DFT results

Formula & Case & Theory & Remark & E$_t$ − E$_v$ (0/-1), Si$_{0.5}$Ge$_{0.5}$ [eV] \\
\hline
SiO$_2$ on pseudomorphic Si$_{0.5}$Ge$_{0.5}$(001) with the in-plane lattice constant of Si & Si dangling bond (backed by two Si and one Ge, a centre of the Pb family) with B in place of the Si near the interface, 0.9 Å into the Si0.5Ge0.5 from interface 1 & HSE & one site in one model; this method missed its lab check & 0.64 \\